At the r2SCAN level, P21/c ZrO2 with 12.5% of the cations replaced by Ti (film constrained in plane to the (111) net of the polar phase, biaxially strained by 0%, own lowest-energy orientation, alloy modeled by one Zr28Ti4O64 SQS) (remark: not checked against measurements; the monoclinic phase is strongly distorted) shows a min(a_pc, b_pc, c_pc) of 5.072 Å, an intermediate pseudo-cubic cell parameter of 5.168 Å and a longest pseudocubic axis of 5.414 Å.
According to scalar-relativistic r2SCAN, a two-atom system of uncharged V and Bi in free space (lowest-energy electronic solution found, vs. two non-interacting atoms) (remark: not checked against measurements) has an interatomic potential energy U(r) at r = 0.7 Å of 790.9 eV, an interatomic potential energy U(r) at r = 0.8 Å of 476.8 eV and an interatomic potential energy U(r) at r = 0.9 Å of 302.3 eV.
According to r2SCAN+rVV10, the Ti_i defect in Te-I (remark: this charge state isn't settled) has a Bader charge of the Ti atom in charge state +3 of 1.42 e, a Bader charge of the Ti atom in charge state +2 of 1.42 e, a Bader charge of the Ti atom in charge state +1 of 1.35 e and a Bader charge of the Ti atom in charge state -1 of 1.36 e.
According to rev-vdW-DF2, CH3C(CH)NH2 on Co(0001) has a net Bader charge of the adsorbate of -0.44 e, a work function shift on adsorption at 1 adsorbate per 0.85 nm² of -1.22 eV and a highest harmonic wavenumber of the adsorbate of 3396 1/cm.
According to RPBE//rev-vdW-DF2, SiHI2 adsorbed on Si-terminated PtSi(011) (axes b < a < c) (remark: the same calculation in rev-vdW-DF2 missed its lab check) has an E_form (ref. HI(g), SiH4(g), H2(g)) of -1.85 eV.
At the LDA level, 3L-WS2 in the AbA-BcB-AbA configuration (planes listed from the bottom, A/B/C for anions, doped via symmetric top and back gates, Fermi-Dirac smearing of 300 K, atomic coordinates frozen) (remark: not checked against measurements) shows a share of the conduction electrons in layer 1 from the bottom at n_2D = 1×10¹³ cm⁻² of 0.32, a share of the conduction electrons in layer 2 from the bottom at n_2D = 1×10¹³ cm⁻² of 0.36, a share of the conduction electrons in layer 3 from the bottom at n_2D = 1×10¹³ cm⁻² of 0.32, a share of the conduction electrons in layer 1 from the bottom at n_2D = 3×10¹³ cm⁻² of 0.34, a share of the conduction electrons in layer 2 from the bottom at n_2D = 3×10¹³ cm⁻² of 0.33 and a share of the conduction electrons in layer 3 from the bottom at n_2D = 3×10¹³ cm⁻² of 0.34.
According to optB88-vdW//rev-vdW-DF2, the loss of the I ligand (Al(acac)I* → Al(acac)* + I*) over Al/Sc-terminated Al3Sc(111) (acac: acetylacetonate) (remark: the same calculation in rev-vdW-DF2 missed its lab check) has a barrier height from the adsorbed reactant to the transition state of 0.39 eV.
According to r2SCAN, the (Si_Hf + O_i) complex in HfZrO4 [Pc, No. 7] (alloy with ordered site occupancies, energetically preferred defect structure taken separately for each charge) (remark: not checked against measurements) has an E(0/-2) - E_VBM of 1.39 eV, a pressure coefficient of the energy separation from the VBM up to the (0/-2) level of 11 meV/GPa and a pressure coefficient of E_C − ε(0/-2) of 2 meV/GPa.
According to r2SCAN on r2SCAN+rVV10 geometries, intact adsorbed H2O on InGaZnO4 (amorphous, 6.9 surface OH per nm²) (0.86 nm⁻² coverage) (remark: one small patch, and a learned potential made the glass; the surface is metastable, as it has a lower form) has an adsorbate-induced vacuum level shift relative to the adsorbate-free surface of -0.15 eV.
According to PBEsol, a single Ru adatom on Ru(0001) with Ge in a quarter of its top layer (remark: the same calculation in r2SCAN+rVV10 missed its lab check on metal adatoms; the added element's arrangement is assumed) has an adatom adsorption energy, E_ads = E(slab+atom) − E(slab) − E(atom) of -5.880 eV.
According to r2SCAN-D4//ωB97X-D3(BJ), gaseous Sn(NH2)4 (name: tetraamidotin) (remark: not checked against measurements) has a vertical ionisation energy (VIE) of 8.32 eV, an AIE of 8.19 eV, an EA (adiabatic) of 0.26 eV and a vertical electron detachment energy of the anion of 1.37 eV.
At the ωB97M-V/SMD//B3LYP-D4 level, the aqueous cleavage of the Si-O bond of Si((CH2)3NH2)(OH)2-OSiH3 (a cluster model of a low-k film or a silane's monolayer) by F⁻ (3 further explicit waters, etchant at 1 mol/L, associative path) (remark: this method missed its lab check) shows an electronic complexation energy (reactant complex minus separated reactants) of -53.0 kJ mol⁻¹, an electronic energy of the first saddle point (Si–F bond formation) measured from the separated reactants of -26.9 kJ mol⁻¹, an E_el(adduct intermediate) − E_el(separated reactants) of -35.8 kJ mol⁻¹, an electronic energy of the silicon–oxygen bond cleavage transition state (TS2) referenced to the infinitely separated reactants of -12.7 kJ mol⁻¹ and a relative electronic energy of the product complex (separated reactants set to zero) of -42.4 kJ mol⁻¹.
According to HSE06 ΔSCF on r2SCAN+rVV10 geometries, a Si atom (in C2H6NSi; bonded to H, N and C, and to O of the surface) of the adsorbed product of the step O-SiH(NMe2)2* → O-SiH(NMeCH2)* + HNMe2 (earlier: SiH(NMe2)3 binds at O-H and loses NMe2 as HNMe2) on amorphous SiO2 with 4.1 OH per nm² (coverage 0.69 per nm²) (remark: not checked against measurements; one small patch, and a learned potential made the glass; the surface is metastable, as it has a lower form; the product may have lower forms) has a core-level Si 2p3/2 binding-energy shift (relative to Si bonded to H and 3 N in gaseous SiH(NMe2)3) of 1.56 eV.
At the PBEsol on HSE06 geometries level, the model's 22 Al atoms bonded to four O in the amorphous Al2O3 in a stack of amorphous Al2O3 on the (001) surface of bixbyite In2O3 (remark: atoms' shifts narrowly missed their lab check; one small model of the interface; the frozen core made Al's shifts 12% off in test molecules) shows a mean Al 2p chemical shift (initial state) from the average binding energy in the bulk-like region of the amorphous Al2O3 of -0.14 eV, a lower end of the range of initial-state Al 2p binding energy shifts from the average line inside the amorphous Al2O3 of -1.00 eV and a maximum initial-state Al 2p XPS chemical shift, measured from the mean peak position inside the amorphous Al2O3 of 0.39 eV.
At the RPBE level, SrAg5 [P6/mmm, No. 191] (remark: not checked against measurements) shows a G/A (ballistic) across (0001) of 0.732 ×10¹⁵ S/m², a G/A (ballistic) across (10-10) of 0.497 ×10¹⁵ S/m², a G/A (ballistic) across (11-20) of 0.507 ×10¹⁵ S/m², a G/A (ballistic) across (10-11) of 0.663 ×10¹⁵ S/m² and an average Sharvin conductance per unit area over all plane orientations of 0.598 ×10¹⁵ S/m².
According to r2SCAN, a Zn atom (bonded to 5 O; 2.49 Å from the defect) at interstitial H (charge -1; as a hydroxyl; nearest metals In at 2.4 Å, Zn at 2.5 Å, In at 2.6 Å, Zn at 2.6 Å and Ga at 3.5 Å) in amorphous In-Ga-Zn oxide (In:Ga:Zn = 1:1:4) (remark: such values missed their lab check; a learned potential made the glass; it may ionize in a larger cell; metals trap two of the electrons, and in HSE06 such forms are almost never as stable as charge +1) has a C_Q (e²qQ/h) of ⁶⁷Zn of 11.9 MHz and an asymmetry parameter η of the electric field gradient tensor of 0.46.